SnO₂ glass, reaction Sn-O + CH3OH → Sn-OCH3 + H-O of one molecule with one Sn-O bond, attack on the Sn of an SnO5 unit at one 1.93 Å bond chosen for a low saddle point, leaving O shared by 2 Sn with a bridging angle of 141° | r2SCAN on r2SCAN+rVV10 geometries (remark: not checked against measurements; a learned potential made the glass; other bonds change too; the search is unsure in glasses with a metal) | reactant complex energy with respect to the isolated molecule and the empty glass: 1.27 eV